DFT results

SnPd2 (space group Pnma) (r2SCAN-optimized geometry with lattice parameters b < a < c) was studied in r²SCAN + SOC + Boltzmann transport with a constant mean free path (remark: the same calculation in r2SCAN missed its lab check; a component's sign depends on the scattering that is assumed), where its normal Hall coefficient at 295 K (low field along a, negative for n-type conduction) equals -0.803 ×10⁻¹⁰ m³/C, its ordinary low-field Hall coefficient R_H for B ∥ b at 295 K (negative for electrons) equals -2.16 ×10⁻¹⁰ m³/C, its low-field ordinary Hall coefficient R_H at 295 K for B ∥ c equals -0.093 ×10⁻¹⁰ m³/C and its ordinary Hall coefficient R_0 in the weak-field limit at 295 K, averaged over directions (negative for electron-like carriers) equals -1.02 ×10⁻¹⁰ m³/C. B2 IrAl (space group Pm-3m) (r2SCAN structure) was studied in LAK + Boltzmann transport with a constant mean free path (remark: the same calculation in r2SCAN missed its lab check; the mean Hall coefficient's sign depends on the scattering that is assumed), where its ordinary Hall coefficient for ω_cτ ≪ 1 at 295 K (R_H < 0 for electrons) equals -4.67 ×10⁻¹⁰ m³/C. NaCl-type lanthanum monoantimonide (after r2SCAN structural relaxation) was studied in HSE06 + Boltzmann transport with a constant relaxation time (remark: the same calculation in r2SCAN missed its lab check on Hall coefficients for a constant mean free path; without dispersion, so weakly bound layers or chains may lie too far apart; its Fermi surface is small, so slight doping could change this greatly), where its ordinary Hall coefficient for ω_cτ ≪ 1 at 295 K (R_H < 0 for electrons) equals -82.7 ×10⁻¹⁰ m³/C. La6Ge3I5 (space group C2/m) (r2SCAN structure, axes b < c < a) was studied in PBEsol + Boltzmann transport with a constant relaxation time (remark: the same calculation in r2SCAN missed its lab check on Hall coefficients for a constant mean free path; without dispersion, so weakly bound layers or chains may lie too far apart; so anisotropic that a polycrystal's value can lie far from the mean), where its ordinary Hall coefficient R_0 in the weak-field limit at 295 K, averaged over directions (negative for electron-like carriers) equals -22.7 ×10⁻¹⁰ m³/C.